DFT results

γ-TiAl, neutral titanium vacancy, supercell size: 32 atoms, chemical potential limit: Ti-rich by DFT-PBEsol (remark: doubtful: it includes the strain energy of another functional's geometry) => E_f 2.17 eV
HgZnSe2 in R3m, neutral Hg-on-Zn antisite, 28-atom cell, from the pure elements by PET-OMat-S (machine-learned potential) => E_f 0.94 eV
barium zirconium ruthenium oxide (Ba₃ZrRu₂O₉) in P6₃/mmc, hexagonal, neutral oxygen vacancy (next to 2 Ru), 30 atoms per supercell, pure elements as reference by DFT-PBEsol => E_f 3.69 eV
Si in Cmcm, orthorhombic, neutral interstitial hydrogen, referenced to the elemental phases, 32 atoms per supercell, biaxial ε∥ = +1% in (11-20) by DFT-PBEsol => E_f 1.28 eV